compound  case  theory  remark  result
gas-phase dissociative electron attachment e⁻ + Hf(OMe)3(SMe) → Hf(OMe)3 + SMe⁻  -  PBE0-D3(BJ)//ωB97X-D3(BJ)  not checked against measurements  thermochemical threshold at 0 K 2.09 eV
free-standing wurtzite (P6_3mc) ZnO(10-10) slab with 6 cation layers  2 adsorbed H2O per face in a 2×1 cell (34 Å²)  LDA on r²SCAN+rVV10 geometries  not checked against measurements  ΔE vs. bulk WZ (P63mc) + free H2O at 0 K -84.7 meV per cation
wurtzite Al0.75Sc0.25N with oxygen substituted on 6.25% of anion sites and a compensating cation-vacancy concentration of 2.08% of cation sites  (0001) film, biaxial strain ε = -3%, one quasi-random cation arrangement in an Al35Sc12N45O3 cell  r²SCAN+rVV10  -  average volume per cation 21.71 Å^3; c/a lattice parameter ratio 1.643; ⟨u⟩ 0.3812; σ_∥ (mean in-plane stress, tensile positive) -11.5 GPa
a-In–Ga–Zn–O with cation ratio In:Ga:Zn = 1:1:2  Ga atom (neighbours O at 1.81, 1.83 and 1.89 Å; nearest metal Zn at 2.72 Å; 2.3 Å from the defect) with the most spin in its sphere at an O vacancy (charge +1; the missing O was bonded to 1 In, 1 Ga and 2 Zn; nearest metals Zn at 2.2 Å, Ga at 2.3 Å, In at 2.5 Å, Zn at 2.7 Å and Zn at 2.9 Å)  HSE06 on r²SCAN geometries  not checked against measurements; a learned potential made the glass; this method's Ga and In couplings were 30 to 70% too small in two measured radicals; the isotropic part lacks core polarization; this form is never the stable one in HSE06  Fermi contact term of the ⁶⁹Ga nucleus 1670 MHz; ⁶⁹Ga principal HFCC (smallest in magnitude) 1601 MHz; gallium-69 principal hyperfine parameter A of intermediate magnitude 1603 MHz; principal ⁶⁹Ga hyperfine coupling constant of largest magnitude 1806 MHz
bare TiN(100)  adsorbed product of the step Hf(NMe2)4 → Hf(NMe2)3* + NMe2*, coverage 0.86 per nm²  r²SCAN on r²SCAN+rVV10 geometries  the program warned about the relaxation's electronic state; the product may have lower forms  work function after adsorption 2.24 eV
the gas-phase dissociative ionization e⁻ + ZnEt2(NHMe2) → ZnEt2⁺ + HNMe2 + 2 e⁻  -  B2GP-PLYP-D3(BJ)//ωB97X-D3(BJ)  not checked against measurements  thermochemical threshold at 0 K 8.54 eV
gallium arsenide GaAs  Pt(i) defect, chemical potentials referenced to the elemental phases  r²SCAN with HSE06 band edges  a lower state may be missing; not checked against measurements  formation energy (E_F = E_g/2) 1.87 eV; stable charge state q at midgap E_F 0.00 e
the aqueous cleavage of the Si-O bond of Si(OSiH3)F2-OSiH3 (a cluster model of SiO2) by water (helped by ethylenediamine)  3 further explicit waters, etchant at 1 mol/L, associative path  ωB97M-V/SMD//B3LYP-D4  this method missed its lab check  Gibbs free energy barrier at 25 °C (largest rise from the reactants or any preceding minimum) 51.3 kJ/mol; log10 of the Eyring rate constant per bond (s⁻¹) at 25 °C and 1 M etchant 3.8